BF3 adsorbed on bare rutile TiO2(110) (coverage 0.87 per nm², intact) was studied in r2SCAN+rVV10 (remark: at best metastable, as a reacted form is lower in r2SCAN+rVV10), where its shortest F(adsorbate)-Ti(surface) bond length equals 2.13 Å, its shortest B(adsorbate)-O(surface) bond length equals 1.51 Å and its largest change in B-F bond length on adsorption equals 0.136 Å.